r2SCAN predicts that Ca₅Pd₄Au in P4/mmm, no. 123 has an average volume of calcium atoms by Bader partitioning of 13.5 Å3, an average volume of palladium atoms by Bader partitioning of 29.7 Å3 and an average volume of gold atoms by Bader partitioning of 32.2 Å3.
r2SCAN predicts that CaPd₅Si₂ in Immm, no. 71 has an average volume of calcium atoms by Bader partitioning of 13.8 Å3, an average volume of palladium atoms by Bader partitioning of 18.8 Å3 and an average volume of silicon atoms by Bader partitioning of 12.4 Å3.
r2SCAN gives Na₆PdAu₂ in R-3m, no. 166 an average volume of sodium atoms by Bader partitioning of 11.5 Å3, an average volume of palladium atoms by Bader partitioning of 39.6 Å3 and an average volume of gold atoms by Bader partitioning of 53.0 Å3.
r2SCAN+rVV10 gives C₁₆H₁₃N₃O in Pc, no. 7 an average volume of carbon atoms by Bader partitioning of 10.1 Å3, an average volume of hydrogen atoms by Bader partitioning of 6.0 Å3, an average volume of oxygen atoms by Bader partitioning of 16.3 Å3 and an average volume of nitrogen atoms by Bader partitioning of 14.9 Å3.
r2SCAN predicts that Mn2Au6Ga in P42/mnm has an average volume of manganese atoms by Bader partitioning of 10.9 Å3, an average volume of gold atoms by Bader partitioning of 19.5 Å3 and an average volume of gallium atoms by Bader partitioning of 12.1 Å3.
r2SCAN predicts that Sc₂PdAl in P4/mmm, no. 123 has an average volume of scandium atoms by Bader partitioning of 11.7 Å3, an average volume of palladium atoms by Bader partitioning of 26.0 Å3 and an average volume of aluminum atoms by Bader partitioning of 25.1 Å3.
r2SCAN+rVV10 gives LiCeBiS4 in Imma an average volume of lithium atoms by Bader partitioning of 4.2 Å3, an average volume of cerium atoms by Bader partitioning of 18.4 Å3, an average volume of bismuth atoms by Bader partitioning of 21.5 Å3 and an average volume of sulfur atoms by Bader partitioning of 34.0 Å3.
r2SCAN+rVV10 predicts that FrHBr₂ in C2/c, no. 15 has an average volume of francium atoms by Bader partitioning of 44.3 Å3, an average volume of hydrogen atoms by Bader partitioning of 3.8 Å3 and an average volume of bromine atoms by Bader partitioning of 43.8 Å3.